Calculated properties

Compound	Symmetry	Case	Theory	Remark	Result
wurtzite ZnO(0001) hydroxylated with 5.6 bridging OH per nm², after adsorption of 7.4 HF per nm²	-	cell area 1.08 nm²	r²SCAN+rVV10	a rebuilt layer, which a real surface needn't reach; the polar slab has an unscreened field	valence band edge of the top half of the slab, referenced to the vacuum level -6.07 eV; lowest unoccupied state in the upper half of the slab, referenced to the vacuum level -4.34 eV
quartz (silica)	P3₂21	F_{O}-F_{O}, charge -1, spin 1/2, about C1 symmetry, nucleus: O with 2 Si at 1.58 to 1.70 Å, 1.7 Å from the atom with the most spin	HSE06	this charge is never the stable one	isotropic ¹⁷O hyperfine constant A_iso -96.1 MHz; anisotropic part b of the ¹⁷O hyperfine interaction (A∥ = a_iso + 2b) -6.76 MHz; ¹⁷O quadrupole coupling constant -5.36 MHz; electric field gradient asymmetry parameter 0.14; spin-up minus spin-down electron count in the atom's Voronoi cell 0.059 electrons; PAW-sphere s spin population of the atom 0.010 electrons